Computed values

a-SiO2 terminated by OH at an areal density of 4.1 nm⁻², band of the bend of OH bonded to Si (mixed with the motion of the slab's own bonds; Si-O stretch of OH bonded to Si; the 2nd highest in wavenumber of 3 such; one mode per cell) at the reacting site after the step O-H* + SiMe3Cl → O-SiMe3* + HCl, cell area 1.5 nm²
functional: DFT-PBEsol
remark: such values missed their lab check in r2SCAN+rVV10; one small patch, and a learned potential made the glass; the product may have lower forms
vibrational frequency in the harmonic approximation: 1059 cm⁻¹

a-Ta2O5 terminated by OH at an areal density of 4.7 nm⁻², band of the bend of OH bonded to Ta (the highest in wavenumber of 3 such; one mode per cell), cell area 1.3 nm²
functional: DFT-PBEsol
remark: such values missed their lab check in r2SCAN+rVV10; one small patch, and a learned potential made the glass
vibrational frequency in the harmonic approximation: 985 cm⁻¹

Si(110) surface with all other sites capped by H, loss peak (mostly the Si-H stretch of SiH bonded to three Si) in the infrared difference spectrum (after less before, reacting groups only, field normal to the surface, 20 cm-1 line width) of the step Cl* + H* → HCl(g) (at two bonded surface atoms (Ge-Cl and Ge-H)), cell area 1.3 nm²
functional: r2SCAN+rVV10
remark: the product may have lower forms
vibrational frequency in the harmonic approximation: 2181 cm⁻¹

β-Si3N4(0001) with 6.0 NH2 and 6.0 NH per nm², band of the symmetric N-H stretch of weakly hydrogen-bonded NH2 bonded to Si (2 modes per cell) at the reacting site before the step N-H* + SiMe3Cl → N-SiMe2Cl* + CH4, 1.5 nm² cell
functional: rev-vdW-DF2
remark: such values missed their lab check in r2SCAN+rVV10
harmonic freq. (intensity-weighted avg.): 3392 cm⁻¹

H-covered In0.5Ga0.5P(001)-2×2, band of the bend of PH bonded to Ga, In and P (the lower in wavenumber of 2 such; one mode per cell) at the reacting site before the step PH3(g) + H* → PH2* + H2(g) (at a surface P atom; with one H on each dimer), cell area 1.3 nm²
functional: DFT-PBEsol
vibrational frequency in the harmonic approximation: 565 cm⁻¹

(10-10) surface of AlN with one NH2 group bonded to each outermost aluminum and one hydrogen atom to each outermost nitrogen, gain peak (mostly the antisymmetric deformation of CH3 bonded to N; the lower in wavenumber of 2 such) in the infrared difference spectrum (after less before, reacting groups only, field normal to the surface, 20 cm-1 line width) of the step N-H* + Hf(NMe2)4 → N-Hf(NMe2)3* + HNMe2, cell area 0.9 nm²
functional: r2SCAN+rVV10
remark: noisy force constants; the product may have lower forms
vibrational frequency in the harmonic approximation: 1463 cm⁻¹

gaseous RuFCl2, name: dichlorofluororuthenium
functional: ωB97X-D3(BJ)
harmonic vibrational wavenumber (mode 1 of 6, in increasing order): 60 cm⁻¹
harmonic vibrational wavenumber (mode 2 of 6, in increasing order): 106 cm⁻¹
harmonic vibrational wavenumber (mode 3 of 6, in increasing order): 150 cm⁻¹
harmonic vibrational wavenumber (mode 4 of 6, in increasing order): 365 cm⁻¹
harmonic vibrational wavenumber (mode 5 of 6, in increasing order): 423 cm⁻¹
harmonic vibrational wavenumber (mode 6 of 6, in increasing order): 666 cm⁻¹

MgO (Fm-3m), N on O's site next to Na on Mg's site, charge +3, C1 symmetry, local vibrational mode: the highest of 3
functional: DFT-r2SCAN
remark: its lab check passed, but had no case like this
vibrational frequency in the harmonic approximation: 988 cm⁻¹
harmonic wavenumber after ¹⁴N → ¹⁵N isotopic substitution at the defect N atom: 969 cm⁻¹

gaseous PHCl2⁺, doublet, cation of: dichlorophosphine
functional: ωB97X-D3(BJ)
harmonic vibrational wavenumber (mode 1 of 6, in increasing order): 215 cm⁻¹
harmonic vibrational wavenumber (mode 2 of 6, in increasing order): 599 cm⁻¹
harmonic vibrational wavenumber (mode 3 of 6, in increasing order): 689 cm⁻¹
harmonic vibrational wavenumber (mode 4 of 6, in increasing order): 698 cm⁻¹
harmonic vibrational wavenumber (mode 5 of 6, in increasing order): 880 cm⁻¹
harmonic vibrational wavenumber (mode 6 of 6, in increasing order): 2465 cm⁻¹

diamond-cubic germanium, O-S pair (O_i–S_Ge), at the measured lattice, charge 0, C1 symmetry, local vibrational mode: the 3rd highest of 4, mainly a stretch of Ge-S
functional: RPBE
harmonic vibrational frequency (64-site supercell, single k-point): 339 cm⁻¹

zinc-blende InP (F-43m), N on P's site next to O on P's site, charge 0, Cs symmetry, local vibrational mode: the 2nd highest of 6
functional: HSE06 at r2SCAN's lattice
harmonic vibrational frequency (64-site supercell, single k-point): 448 cm⁻¹

h-boron nitride (P6_3/mmc), H-H pair (H_i–H_i), at the measured lattice, charge 0, nearly C2h symmetry, local vibrational mode: the only one, mainly a stretch of H-H
functional: DFT-r2SCAN
vibrational frequency in the harmonic approximation: 4455 cm⁻¹
wavenumber ν̃ in the harmonic approximation for ²H on both H sites of the defect: 3151 cm⁻¹

fluorinated α-Al2O3(0001), with 5.1 terminal F and 5.1 bridging F per nm², band of the Al-F stretch of F bonded to Al (mixed with the motion of the slab's own bonds; 7 modes per cell), cell area 1.4 nm²
functional: DFT-PBEsol
remark: such values missed their lab check in r2SCAN+rVV10
harmonic freq. (intensity-weighted avg.): 920 cm⁻¹

monoclinic HZO (Pc), vacancy-Si pair (v_Zr–Si_Hf), polar orthorhombic phase, Hf and Zr in alternate (001) planes, charge -4, C1 symmetry, local vibrational mode: the 4th highest of 4, mostly of atoms other than the defect's Si
functional: DFT-r2SCAN
remark: its lab check passed, but had no case like this; may lie within the host's longitudinal optical band
vibrational frequency in the harmonic approximation: 824 cm⁻¹
ω_harm (defect ²⁸Si → ³⁰Si): 820 cm⁻¹

gaseous [LiI]2, name: lithium iodide dimer
functional: ωB97X-D3(BJ)
harmonic vibrational wavenumber (mode 1 of 6, in increasing order): 100 cm⁻¹
harmonic vibrational wavenumber (mode 2 of 6, in increasing order): 130 cm⁻¹
harmonic vibrational wavenumber (mode 3 of 6, in increasing order): 312 cm⁻¹
harmonic vibrational wavenumber (mode 4 of 6, in increasing order): 400 cm⁻¹
harmonic vibrational wavenumber (mode 5 of 6, in increasing order): 435 cm⁻¹
harmonic vibrational wavenumber (mode 6 of 6, in increasing order): 486 cm⁻¹

wurtzite GaN (P63mc), Ca on Ga's site next to interstitial H, charge 0, Cs symmetry, local vibrational mode: the 3rd highest of 4, a bend or wag of H across its bond to N
functional: RPBE at r2SCAN's lattice
vibrational frequency in the harmonic approximation: 1016 cm⁻¹

mixed adlayer of H2S, SH and H on sphalerite-structure ZnS(110), formed by adsorbing one molecule per top-layer Zn and dissociating a third of the molecules, band of the torsion of SH2 bonded to Zn (2 modes per cell), cell area 1.2 nm²
functional: rev-vdW-DF2
harmonic freq. (intensity-weighted avg.): 334 cm⁻¹

monoclinic hafnium oxide (P2_1/c), H-F pair (H_i–F_O), charge 0, at a 3-fold site of O, C1 symmetry, local vibrational mode: the 2nd highest of 3
functional: DFT-r2SCAN
vibrational frequency in the harmonic approximation: 1377 cm⁻¹
harmonic wavenumber with deuterium substituted for the hydrogen atom of the defect: 988 cm⁻¹

molybdenite (molybdenum disulfide) (P6_3/mmc), H-C pair (H_i–C_S), 2H polytype, at the measured lattice, charge -1, C3v symmetry, local vibrational mode: the 3rd highest of 5
functional: DFT-PBEsol
vibrational frequency in the harmonic approximation: 612 cm⁻¹

4H-silicon carbide, C-C pair (C_i–C_Si), 4H polytype, charge -1, Cs symmetry, local vibrational mode: the 2nd highest of 2
functional: PBEsol at r2SCAN's lattice
vibrational frequency in the harmonic approximation: 1105 cm⁻¹

diamond (carbon), H-B pair (H_i–B_C), charge 0, C1 but nearly Cs symmetry, local vibrational mode: the highest of 3, an asymmetric C-H-B stretch
functional: RPBE at r2SCAN's lattice
vibrational frequency in the harmonic approximation: 2628 cm⁻¹

adsorbate-free Ru(0001), band of the torsion of CH3 bonded to Ru and Si (2 modes per cell) at the reacting site before the step Cl* + SiMe3* → SiMe3Cl (earlier: SiMe3Cl dissociates at its bond to Cl), cell area 1.0 nm²
functional: DFT-PBEsol
remark: such values missed their lab check in r2SCAN+rVV10
harmonic freq. (intensity-weighted avg.): 339 cm⁻¹

clean Si0.5Ge0.5(001)-2×1, band of the Si-H stretch of SiH bonded to two Ge and Si (one mode per cell) at the reacting site after the step SiH2Cl2(g) → SiHCl2* + H* (at the two atoms of one dimer (bare Si and bare Si)), cell area 2.5 nm²
functional: r2SCAN+rVV10
remark: the product may have lower forms
vibrational frequency in the harmonic approximation: 2160 cm⁻¹
anharmonic vibrational frequency in the Morse approximation: 2081 cm⁻¹
ν̃_harm with H replaced by ²H: 1554 cm⁻¹

(-111) facet of monoclinic ZrO2 hydroxylated to 4.5 bridging OH sites per nm², band of the bend of OH bonded to two Zr (the higher in wavenumber of 2 such; 5 modes per cell) at the reacting site before the step O-H* + HfCl4 → O-HfCl3* + HCl, cell area 1.3 nm²
functional: DFT-PBEsol
remark: such values missed their lab check in r2SCAN+rVV10
harmonic freq. (intensity-weighted avg.): 763 cm⁻¹

gaseous WSCl⁻, triplet, anion of: chlorosulfidotungsten
functional: ωB97X-D3(BJ)
remark: a ground state's spin is unsure
harmonic vibrational wavenumber (mode 1 of 4, in increasing order): 41 cm⁻¹
harmonic vibrational wavenumber (mode 2 of 4, in increasing order): 42 cm⁻¹
harmonic vibrational wavenumber (mode 3 of 4, in increasing order): 326 cm⁻¹
harmonic vibrational wavenumber (mode 4 of 4, in increasing order): 532 cm⁻¹